rev-vdW-DF2 predicts that InPdPtSc in F-43m, No. 216 (biaxially strained by -3.6% in the (111) plane) has a density of states within about 0.2 eV of the Fermi level of 0.469 states/eV per atom, a mean Fermi velocity of 6.637 10⁵ m/s, an energy relative to the unstrained cell of 37.89 meV/atom and a mean in-plane stress, positive in tension of -9.721 GPa.
Stillinger-Weber (force field) predicts that ZnCd3Te4 in P3m1, No. 156 has an elastic constant C44 of 17.01 GPa, a Poisson's ratio (Hill average) of 0.309, a longitudinal speed of sound in a polycrystal of 3.520 km/s, a transverse speed of sound in a polycrystal of 1.851 km/s and an elastic Debye temperature of 193.2 K.
MACE-MPA-0 (machine-learned potential) gives ZrCdRbCsO4 in I-4, No. 82 an energy of formation of -2.15 eV per atom.
GGA-PBEsol gives IrNaRb2Cl6 in I4/m, No. 87 (remark: doubtful) a mean electron mass of 0.74 electron masses.
HSE predicts that MgGaZnTa in I-4m2, No. 119 (remark: without LO-TO splitting) has a top optical phonon of 319 cm⁻¹.
HSE gives Ni2Pt3Ba in P6/mmm, No. 191 a calculated band gap of 0.00 eV.
HSE gives CaHg2 in C2/m (remark: doubtful) a calculated band gap of 0.00 eV.
HSE predicts that CdMn2SnO6 in R3 has a largest spin moment on one atom of 4.338 μB.